compound; symmetry; functional; result
Cr2AlSi3; P4mm, tetragonal; r2SCAN; "log-log slope of magnetic moment versus volume 1.44; hydrostatic bulk modulus 188 GPa"
HfIr3Ga2; P4/mmm, tetragonal; r2SCAN; "ε″ (interband, 0.5 eV) 25; ε″ (interband, 0.75 eV) 15; ε″ (interband, 1 eV) 10; ε″ (interband, 1.25 eV) 8.5; ε″ (interband, 1.5 eV) 11; ε″ (interband, 2 eV) 18"
Ni2CoBr6; C2/m, monoclinic; r²SCAN+U+rVV10; "hole eff. mass (b direction) 1.5 m_e; effective mass of holes in a direction inclined at 26° to [101] 1.9 m_e"
EuClF; P4/nmm; r2SCAN; "n(F 2p) per atom summed over filled states 5.5; VBM-referenced center of mass of the occupied F 2p partial DOS -7.50 eV"
Ti2V; Cmmm, orthorhombic; r2SCAN; "EFG V_zz (V) -0.96 ×10²¹ V/m²; V quadrupolar asymmetry parameter η_Q 0.11; magnitude of the V quadrupole coupling constant 1.21 MHz; highest nuclear quadrupole resonance frequency of vanadium 0.258 MHz"
BaAu; Pm-3m, cubic; r2SCAN; "mean Ba Bader volume 27.3 Å^3; mean Au Bader volume 36.1 Å^3"
Y2In3Si2; C2/m, monoclinic; r2SCAN; ρλ along the worst axis 25.0 ×10⁻¹⁶ Ω m²
NiTiAsO6; P-31c; r²SCAN+U; "energy above hull (E_hull) 169 meV per atom; density 5.08 g/cm³"
KYbP2O7·2H2O; P21/c, monoclinic; r2SCAN; theoretical electronic band gap 1.01 eV
Fe4CoIr5; Pmmm; r²SCAN+SOC; "magnetic anisotropy constant K 10.9 MJ/m³; MAE 1.8 meV per magnetic atom"
Li2PtSb; F-43m, cubic; r2SCAN; density of states at the Fermi level 0.30 per eV per atom
SbAsS3; Pnma, orthorhombic; r²SCAN+rVV10; energy spacing of the two uppermost valence bands 0.00 eV